Simulation summary

| formula | system | theory | remark | Fermi level above the 4H-SiC VBM at which charge states +1 and -1 have equal formation energy [eV] |
|---|---|---|---|---|
| H interstitial near the nitrided SiO2/4H-SiC interface on the polar faces | 3.5 Å into the amorphous SiO2 from interface 1, the Si face, (0001), of 4H-SiC against nitrided SiO2, bonded to 1 C at charge +1, bonded to 1 Si at charge -1 | TASK | one site in one model; its depth differs with its charge; the same calculation in HSE06 missed its lab check | 2.32 |